Simulation summary

When Cu2Te2Se5 [C2/m] is calculated with r2SCAN+rVV10, the states at the Fermi level per eV per atom of its element (Cu 3d) is 0.19, the states at the Fermi level per eV per atom of its element (Te 5s) is 0.006, the states at the Fermi level per eV per atom of its element (Te 5p) is 0.13 and the states at the Fermi level per eV per atom of its element (Se 4p) is 0.19.
When monoclinic Rh3SiB [P2_1/m] is calculated with r2SCAN, the nearest neighbours (Rh–B) is 2.04 Å and the nearest neighbours (Rh–Si) is 2.37 Å.